Computed values

1. TiV2, (10-10) film, about 13 Å thick, with Ta for the outermost V: HSEsol work function 4.08 eV
2. trigonal ordered GaTe0.25S0.75 (P3m1, trigonal): r2SCAN+D3(BJ)-ATM theoretical largest gap near E_F 0.592 eV, theoretical energy separation between the highest filled and lowest empty states 0.592 eV
3. cubic AsSe (Fm-3m, cubic): PBEsol DOS within ~0.4 eV of E_F 0.557 states/eV per atom
4. orthorhombic ordered Cd0.375Zn0.625Te (Pmm2, orthorhombic), Bi_Te (site 5 of 6), 1 in 16: r2SCAN+D3(BJ)-ATM (remark: doubtful) theoretical largest gap near E_F 0.917 eV
5. tetragonal PtCo2Ti (P4/mmm, tetragonal): r2SCAN+SOC (remark: doubtful: a missing or small moment may come from starting with too little spin, or none) DOS within ~0.4 eV of E_F 0.806 states/eV per atom
6. tetragonal FeLa2BaS5 (I4/mcm, tetragonal), Cr_Fe, 1 in 4: PBEsol (remark: doubtful: it relaxed to a cell whose proportions differ from the given one's by over 8%) substitution energy 0.10 eV
7. tetragonal GaMoO4 (I4_1md, tetragonal), (110) face, 4.6 Å film: PBEsol+DMFT theoretical band gap E_g 0.00 eV
8. Cu3AsSe4 (Pmn21), (010) surface, 13.4 Å film: r2SCAN average nearest-neighbor distance 2.369 angstrom, slab thickness between the outermost nuclei 11.80 angstrom, minimum atomic pair distance r_min 2.290 angstrom
9. orthorhombic InCaBr3 (Cmcm, orthorhombic): PBEsol theoretical minimum vertical band gap 3.059 eV
10. ZrSiC2 (P3m1): HSE06 theoretical largest gap near E_F 1.519 eV, theoretical energy separation between the highest filled and lowest empty states 1.519 eV
11. orthorhombic NbAgRb2S4 (Fddd, orthorhombic), (100) face, 5.8 Å film: HSE12 theoretical minimum vertical band gap 1.307 eV
12. ZrWMoN2 (Cc), neutral Zr vacancy, 30-atom cell: HISS DOS within ~0.4 eV of E_F 0.281 states/eV per atom
13. tetragonal Ag4Y3Mg (P4/mmm, tetragonal), Sc_Y (site 3 of 3), 1 in 12: r2SCAN cell parameter a 4.999 angstrom, c lattice constant 7.149 angstrom, average of the 8 shortest interatomic distances from the doping site 2.989 angstrom, lattice volume change on a per-atom basis -1.012 %
14. orthorhombic ordered ZrBr0.5Cl2.5 (Amm2, orthorhombic): vdW-DF-cx theoretical largest gap near E_F 1.752 eV, theoretical energy separation between the highest filled and lowest empty states 0.176 eV
15. Pb5STe4 (R-3m), (11-20) surface, 9.0 Å film: LDA ionization energy 5.03 eV
16. monoclinic Ga2InMgAu4Y8 (P2/m, monoclinic): PBEsol mean atomic volume 23.3 Å³/atom
17. orthorhombic Al2GaPAs2 (Immm, orthorhombic), (001) face, 17.0 Å film: r2SCAN work function 4.76 eV
18. monoclinic AuPtCa2 (P2_1/m, monoclinic), (100) face, 10.8 Å film: r2SCAN work function 2.51 eV
19. tetragonal FeCuCa2O3Se (P4/nmm, tetragonal), (100) face, 3.8 Å film: PBEsol work function 4.10 eV
20. tetragonal Au4Pd4Cr (I4/mmm, tetragonal), (100) face, 8.4 Å film: BEEF-vdW (remark: not the ground state) work function 5.07 eV
21. tetragonal ordered In0.5Al0.5Bi (I-42d, tetragonal): PBEsol elastic tensor component C44 23.63 GPa, Poisson's ratio (Voigt–Reuss–Hill average) 0.301, longitudinal wave velocity of the polycrystalline aggregate 3.079 km s⁻¹, shear sound speed (polycrystalline) 1.644 km s⁻¹, Debye temperature (elastic) 167.5 K
22. monoclinic VFrTe2 (C2/c, monoclinic), (001) face, 11.3 Å film: r2SCAN work function 4.10 eV
23. orthorhombic CdPt2Ca2 (Immm, orthorhombic), (010) face, 8.7 Å film: BEEF-vdW (remark: doubtful: it includes the strain energy of another functional's geometry) E_surf 0.93 J/m²
24. orthorhombic Au4Mg4Sr3 (Immm, orthorhombic), Li_Au (9-fold site), 1 in 12: BEEF-vdW DOS within ~0.4 eV of E_F 0.510 states/eV per atom